DFT results

crystal  space group  system  theory  remark  result
SiGe₃S₄  Cm, monoclinic  -  r2SCAN+D3(BJ)  -  E_mix (ref. SiS and GeS, both Cmc21) -0.150 meV/atom
strontium selenate (SrSeO₄)  I4₁/a, tetragonal  (001) slab, 9.1 Å slab  HSE  -  calculated band gap 5.80 eV
MgHfPt₁₄  P4/mmm, tetragonal  neutral vacant Pt site (VPt) (site 5 of 5), supercell size: 32 atoms  HSE  -  electronic DOS in a window of about ±0.4 eV centered on the Fermi energy 0.728 states/eV per atom
(110) ScHfRhZn surface  P4mm, tetragonal  9.1 Å slab  DFT-LDA  -  surface energy 1.92 J/m^2
CrAsS₄  C2/m, monoclinic  -  r2SCAN+rVV10  -  shear modulus (VRH average) 21.13 GPa; Young's modulus (Voigt–Reuss–Hill average) 52.20 GPa; maximum local spin moment 2.821 μB; Poisson's ratio (Voigt–Reuss–Hill average) 0.235
Sr2Hg3Al  P-6m2  -  GGA-PBEsol  -  ΔE_f -0.47 eV per atom
Zr₅Ge₄  P6₃/mcm, hexagonal  Mo-on-Zr substitution (MoZr) (8-fold site), 1 out of 20  PET-MAD-S 1.6 (machine-learned potential)  -  substitution energy E_sub 1.47 eV
(101) BaMgAu surface  P4/nmm, tetragonal  11.9 Å slab  vdW-DF3-opt1  -  work function Φ 3.50 eV
ZrAlMoN₃  I4mm, tetragonal  S-on-N substitution (SN) (next to 4 Al, 1 Mo and 1 Zr), doped with 16.7% sulfur  r²SCAN  -  cell length a 3.145 Å; lattice parameter c 13.52 Å; average nearest-neighbor distance at the 6-coordinate dopant site 2.317 Å; atomic volume change ΔΩ/Ω_0 8.564 %
Ba₃EuH₄Cl₄  I4mm, tetragonal  -  PET-OMat-S (machine-learned potential)  -  volume 22.7 Å3/atom
strontium lanthanum gallate (SrLaGaO₄)  I4mm, tetragonal  (100) slab, 3.8 Å slab  SevenNet-l3i5 (machine-learned potential)  -  surface energy 0.76 J/m^2
La₂FePdO₆  R3̄, rhombohedral  neutral vacant La site (VLa), supercell size: 30 atoms  r²SCAN  not the ground state  electronic DOS in a window of about ±0.4 eV centered on the Fermi energy 0.053 states/eV per atom; spin polarization around the Fermi energy -6.58 %; cell spin magnetic moment 15 μB; maximum local spin moment 3.866 μB
TaWS₂Se₂  Cm, monoclinic  2D sheet, 1-layer  rVV10  -  ΔE_f -0.70 eV per atom
Hf3Zr3IrSb2  P31m  -  HISS  -  electronic DOS in a window of about ±0.4 eV centered on the Fermi energy 0.475 states/eV per atom
Cd3Se2Te  Imm2  (010) surface, 6.6 Å film  HISS  -  electron affinity χ 3.68 eV
ZrCrB  P4/nmm  (001) surface, 6.7 Å film  rev-vdW-DF2  -  work function Φ 3.88 eV